Calculated properties

[PBEsol] FeB-type NiY (010) surface, 8.2 Å film: surface energy γ = 1.45 J m-2
[PBEsol] RhSn (space group P213), (001) surface, 7.7 Å film: mean density of states in a window of roughly ±0.2 eV centred on EF = 0.612 states/eV per atom
[vdW-DF] BaSrZrTiO6 (space group F-43m), neutral O interstitial, 30-atom cell, from the pure elements (remark: doubtful: it includes the strain energy of another functional's geometry): formation energy E_f = 3.71 eV
[r2SCAN] LaNaO2 (11-20) surface (space group R-3m), 7.2 Å film: surface energy γ = 1.07 J m-2
[LDA] GeBi2Te4 (space group R3m) (remark: doubtful): effective mass of electrons = 0.12 m0
[RPBE] 4H-Au (space group P63/mmc), (0001) surface, 12.0 Å film: electron work function = 5.05 eV [lab value: Au (phase not stated): work function 5.1 eV (measured in UHV)]
[PET-OMat-S+D3(BJ) (machine-learned potential)] SnSi2Ge3N8 (space group Pm): longitudinal wave speed cL in a polycrystal = 7.182 km s⁻¹, vt (polycrystal) = 3.732 km s⁻¹, Debye temperature (elastic) = 537.0 K
[LDA] Nb2Se3Te (space group P3m1), Sb(Se) center (site 1 of 3), under +1% of biaxial strain in the (0001) plane, 16.7% Sb: mean density of states in a window of roughly ±0.4 eV centred on EF = 0.776 states/eV per atom
[PBE+rVV10L] Ni2B (101) surface (space group I4/mcm), 6.5 Å film (remark: doubtful: it includes the strain energy of another functional's geometry): surface energy γ = 2.63 J m-2
[r2SCAN] ZrSrO2 (11-20) surface (space group R3m), 3.6 Å film: electron work function = 2.59 eV
[PBE] fct PtCo (110) surface, 5.7 Å film: magnetization M = 1.25 μB/atom
[PBEsol] TaGeSi (0001) surface (space group P3212), 8.9 Å film: surface energy γ = 2.29 J m-2
[PBE] InGaSb2 (space group P-4m2), neutral Sb vacancy (next to 4 In), 24-atom cell: mean outward relaxation of the nearest neighbours around the defect = -0.217 Å, max. displacement of host atoms = 1.185 Å
[PBEsol] Nb (space group Im-3m), (110) surface, 9.4 Å film: mean density of states in a window of roughly ±0.2 eV centred on EF = 1.331 states/eV per atom
[HSEsol] AlGaAs2 (space group P3m1): calculated maximum gap around the Fermi energy = 1.623 eV, calculated E_LUMO − E_HOMO = 1.623 eV
[revPBE] NbZr2TiO8 (space group Pmmm): magnetization M = 0.05 μB/atom
[PBEsol] MoP (11-20) surface (space group P-6m2), 9.6 Å film: mean density of states in a window of roughly ±0.2 eV centred on EF = 0.901 states/eV per atom
[PBE] Mg3Cd (space group P63/mmc), neutral C interstitial, 24-atom cell, Cd-rich (remark: doubtful): formation energy E_f = 1.09 eV
[PBE+D3(BJ)] ZnCdP2O6 (space group R3): density = 3.728 g/cc, mean nearest-neighbor separation = 1.682 Å, unit-cell edge length a = 5.473 Å, unit-cell parameter c = 17.30 Å, mean Cd–neighbor distance (3 nearest neighbors) = 2.162 Å, mean Zn–neighbor distance (3 nearest neighbors) = 2.117 Å
[LDA] MgSc (space group P4/mmm): mean density of states in a window of roughly ±0.4 eV centred on EF = 1.111 states/eV per atom
[LDA] epsilon-TaN (10-10) surface (space group P-62m), 7.4 Å film: calculated band gap = 0.00 eV [lab value: bulk TaN (ε, hexagonal, P-62m): band gap 0 eV (a metal, no gap)]
[PBE] CaMgC4 (space group Cm), (010) surface, 3.7 Å film: mean nearest-neighbor separation = 1.605 Å, geometric slab thickness excluding atomic radii = 2.121 Å, closest atom–atom distance = 1.256 Å
[PBE] Mn2SbBi (space group P-6m2): cell volume per atom = 21.8 Å³/atom
[r2SCAN] CuTa3 (space group Pm-3m): mean density of states in a window of roughly ±0.2 eV centred on EF = 1.092 states/eV per atom, ⟨vF⟩ = 3.856 10⁵ m/s